Within HSE06 on r²SCAN geometries, an In atom (bonded to 6 O; 2.66 Å from the defect) at an O vacancy holding one H (charge -1; as H on metal; the missing O was bonded to 2 In and 2 Zn; nearest metals Zn at 1.8 Å, In at 2.0 Å, Zn at 2.3 Å, In at 2.7 Å and In at 3.7 Å) in amorphous phase of In-Ga-Zn-O with 5:1:6 cation stoichiometry (remark: such values missed their lab check, which had only other elements; a learned potential made the glass; it may ionize in a larger cell; metals trap two of the electrons, and in HSE06 such forms are almost never as stable as charge +1) is found to have a quadrupole coupling C_Q of ¹¹⁵In of 237 MHz.
AlMe2Cl adsorbed on fluorinated β-Ga2O3(010), with 2.9 terminal F and 8.7 bridging F per nm² (coverage 0.73 per nm², intact) was studied in RPA+rSE@PBEsol//r²SCAN+rVV10 (remark: not checked against measurements; counts from the monomer, though the vapour can be largely dimers; the surface is metastable, as it has a lower form; at best metastable, as a reacted form is lower in r2SCAN+rVV10), where its adsorption energy (negative if bound) equals -2.17 eV.
Within r²SCAN+rVV10, the removal of one surface atom as AlCl3(g) on AlN(10-10), with one NH2 on each top Al and one H on each top N, after replacing 4.3 NH2 per nm² by Cl (surface unit cell of 0.93 nm²) (remark: not checked against measurements; an upper bound) is found to have a removal energy (at the easiest site found, with any ligands taken from the surface) of 8.26 eV.
Within r²SCAN+rVV10, a cluster of 6 Mo atoms on bare CoSi₂(111) ending in Si-Co-Si (lowest-energy structure found, unreacted with the surface) (remark: this method missed its lab check; a larger cell may hold a lower, longer shape; the flat form isn't level) is found to have a binding energy per atom against isolated adatoms (positive if bound) of -0.93 eV, an energy per atom relative to the bulk metal of 0.91 eV, a binding energy per atom against free atoms (positive if bound) of 5.07 eV and an energy to split into adsorbed clusters of 4 and 2 atoms of -0.33 eV.
The reaction O-H* + RuCp2 → O-Ru(C5H5)* + CpH (RuCp2 = bis(cyclopentadienyl)ruthenium) at a full inhibitor layer of acetic acid (bound by AcOH + OH* → C2H3O2* + H2O; 3.4 per nm²), less one molecule per cell, on a-SiO₂ with a surface OH coverage of 4.1 per nm² (10 Pa gas pressure, 1.45 nm² cell) was studied in transition-state theory on optB88-vdW//r²SCAN+rVV10 (remark: not checked against measurements; one patch of a glass that a learned potential made; the slab has a lower form; with estimated vibrations), where its log10 of the net rate per site in s⁻¹, ignoring competing reactions (150 °C) equals -16.5, its log10 of the net rate per site in s⁻¹, ignoring competing reactions (250 °C) equals -13.5 and its log10 of the net rate per site in s⁻¹, ignoring competing reactions (350 °C) equals -11.4.
H2O adsorbed on a full inhibitor layer of HCOOH (bound by HCOOH + NH2* → CHO2* + NH3; 4.3 per nm²) on amorphous Si₃N₄ with surface densities of 4.3 NH₂ and 4.3 NH per nm² (10 Pa gas pressure, 1.16 nm² cell) was studied in transition-state theory on rev-vdW-DF2//r²SCAN+rVV10 (remark: r2SCAN+rVV10 missed its lab check on layers' densities and losses; one patch of a glass that a learned potential made; the slab has a lower form), where its log10 of the equilibrium fractional coverage by the intact molecule, ignoring reactions (250 °C) equals -7.6.
An interstitial C atom (Cᵢ) in monoclinic HfO₂ [P2₁/c] (charge +4, C1 symmetry, local vibrational mode: the 3rd highest of 4) was studied in HSE06 at r²SCAN's lattice (remark: its lab check passed, but had no case like this; the structure may be metastable in r2SCAN), where its harmonic wavenumber equals 1043 cm-1.
Within PBE0-D3(BJ)//ωB97X-D3(BJ), the loss of NH₂ from MgBr(NH₂) to give MgBr in the gas phase (remark: not checked against measurements) is found to have a bond dissociation energy at 0 K of 3.32 eV.
the pre-reactive complex for the oxidative addition reaction RhCl(PF₃) + CH₃CH₂I → Rh(C₂H₅)ClI(PF₃) in the gas phase (triplet state) was studied in ωB97M-V//ωB97X-D3(BJ) (remark: not checked against measurements), where its enthalpy at 298 K relative to the separated reactants equals -74.1 kJ/mol.
Within rev-vdW-DF2, the band of the Si-H stretch of SiH bonded to three Si (4 modes per cell) on OH/H-terminated Si(100)-(2×1) (one of each per dimer, all OH on the same side of the dimer row) (1.2 nm² supercell) (remark: not checked against measurements) is found to have an infrared intensity (per cell, field normal to the surface) of 73 km/mol.
polar orthorhombic (Pca21) HfO2 with C on 3.12% of the cation sites (stress-free, one quasi-random Hf31CO64 cell, lowest unconstrained path found for polarization reversal in 32 formula units) was studied in r²SCAN+rVV10, where its volume per cation site (at the transition state) equals 33.05 Å³ and its computed band gap (at the transition state) equals 3.65 eV.
wurtzite AlN with Be on 12.5% of the cation sites and Hf on 12.5% of the cation sites (stress-free, one quasi-random Al36Be6Hf6N48 cell) was studied in r²SCAN+rVV10 (remark: linear only in small fields), where its static permittivity perpendicular to c (at fixed strain) equals 9.35 and its static permittivity along c (at fixed strain) equals 15.38.
Within r²SCAN + Boltzmann transport, C54 TiSi2(001) with a flat, clean surface (primitive surface cell, with a the shortest axis and c the longest) (remark: this method missed its lab check on pure metals; the bare face reconstructs in a wider cell) is found to have a diffuseness 1 - p of electron scattering (share of drift momentum lost, 0 if specular) of 0.093, an added resistivity times thickness per surface of a thick film (averaged over current directions) of 1.52 μΩ cm nm, an added resistivity times thickness per surface of a thick film (current along [100]) of 1.04 μΩ cm nm, an added resistivity times thickness per surface of a thick film (current along [010]) of 2.00 μΩ cm nm, a diffuseness 1 - p of electron scattering (share of drift momentum lost, 0 if specular) (before relaxation) of 0.080 and an added resistivity times thickness per surface of a thick film (if it were fully diffuse) of 16.43 μΩ cm nm.
Within rev-vdW-DF2, BHCl* on Cu(111) (remark: this method missed its lab check) is found to have a formation energy (against BH3(g), HCl(g) and H2(g)) of -1.45 eV.
F on N's site next to a vacancy of N in θ-TaN [P-6m2] (in the lowest form on its migration path) was studied in r2SCAN (remark: a rival form or path lies close; a doubtful electronic state; not checked against measurements), where its lowest principal value of the elastic dipole (positive if it expands the crystal) equals 0.2 eV, its middle principal value of the elastic dipole (positive if it expands the crystal) equals 6.4 eV and its highest principal value of the elastic dipole (positive if it expands the crystal) equals 14.5 eV.
Within r²SCAN-D4//ωB97X-D3(BJ), gaseous B(vinyl)3 (name: trivinylborane) (remark: not checked against measurements) is found to have a vertical ionization energy of 9.29 eV, an adiabatic ionization energy of 8.61 eV, a vertical electron affinity of 0.76 eV, an adiabatic electron affinity of 1.00 eV and an anion vertical detachment energy of 0.99 eV.
Within r2SCAN, an O atom (bonded to 1 In, 1 Ga and 2 Zn; 3.82 Å from the defect) at interstitial H (charge +1; as a hydroxyl; nearest metals In at 2.5 Å, Zn at 2.5 Å, Zn at 2.5 Å, Ga at 2.7 Å and Ga at 3.0 Å) in amorphous phase of In-Ga-Zn-O with 3:1:2 cation stoichiometry (remark: not checked against measurements; a learned potential made the glass; without the cell's charged background, about 0.2 eV higher per unit of positive charge; with the core hole its sign may differ) is found to have an initial-state O 1s binding-energy shift (relative to its element's mean in the defect-free film) of 0.15 eV and an initial-state O 1s binding-energy shift (relative to the same atom without the defect) of 0.12 eV.
Within r²SCAN-D4//ωB97X-D3(BJ), gaseous W(vinyl)F5 (name: pentafluoro(vinyl)tungsten) (remark: not checked against measurements) is found to have a vertical ionization energy of 10.82 eV, an adiabatic ionization energy (the cation is rearranged) of 9.54 eV, a vertical electron affinity of 2.18 eV, an adiabatic electron affinity of 2.65 eV and an anion vertical detachment energy of 2.98 eV.
An O atom (bonded to 3 In and 1 Zn; 3.74 Å from the defect) at an O vacancy holding one H (charge +1; as H on metal; the missing O was bonded to 1 In and 3 Zn; nearest metals Zn at 1.9 Å, In at 1.9 Å, Zn at 2.1 Å, Zn at 2.6 Å and Zn at 3.3 Å) in amorphous In-Zn-O with In:Zn = 1:1 was studied in HSE06 on r²SCAN geometries (remark: such values missed their lab check; a learned potential made the glass), where its quadrupole coupling C_Q of ¹⁷O equals -3.14 MHz.
the reaction RhCl(PF3)2* + SiCl3* → Rh(PF3)2* + SiCl4* on Si-terminated MnP-type RhSi(011) (axes b < a < c) was studied in harmonic transition-state theory on rev-vdW-DF2 (remark: this method missed its lab check on barriers; further bonds break past the saddle), where its log10 of the forward rate constant in s⁻¹ (200 °C, per site at unit coverages) equals 0.2, its log10 of the forward rate constant in s⁻¹ (300 °C, per site at unit coverages) equals 2.4, its log10 of the forward rate constant in s⁻¹ (400 °C, per site at unit coverages) equals 4.0 and its log10 of the backward rate constant in s⁻¹ (300 °C, per site at unit coverages) equals 9.5.
Within r²SCAN ΔSCF on r²SCAN+rVV10 geometries, a surface O atom (bonded to 4 La; 1.0 Å below the adsorbate-free surface's top heavy atom) beside the adsorbed product of the step Hf(NMe2)4 → Hf(NMe2)3* + NMe2* on bare h-La₂O₃(0001) (coverage = 0.83/nm2) (remark: its lab check passed, but had no case like this; the substrate's O line converged slowly; the product may have lower forms; a little less sure, as it converged slowly) is found to have a core-level O 1s binding-energy shift (relative to the substrate's own line) of -0.16 eV and a final-state (screening) part of the O 1s shift (relative to the substrate's own line) of 0.11 eV.
A Sn vacancy (VSn) in tetragonal rutile SnO₂ (charge -3, spin 1/2, about C1 symmetry, nucleus: Sn with 6 O at 2.06 to 2.07 Å, 3.56 Å from the atom with the most spin) was studied in HSE06, where its net spin on the atom (in its Voronoi cell) equals -0.001 electrons, its net s spin on the atom (in its PAW sphere) equals -0.001 electrons and its net p spin on the atom (in its PAW sphere) equals -0.001 electrons.
the gas-phase ion-pair formation e⁻ + MeSH → SMe⁺ + H⁻ + e⁻ (parent molecule: methanethiol) was studied in PBE0-D3(BJ)//ωB97X-D3(BJ) (remark: not checked against measurements), where its thermochemical threshold energy at 0 K equals 12.07 eV.
P-doped Ge (Fd-3m, 3.4×10²⁰ cm⁻³, 0.781 at.% substitutional P) (periodic dopants in the neutral charge state, undoped r2SCAN lattice vectors, spin-orbit effects omitted, bottom of the conduction band taken at L) was studied in LAK on r²SCAN geometries (remark: the same calculation in HSE06 missed its lab check), where its computed change in the band gap (undoped host with as many electrons in jellium) equals -0.004 eV.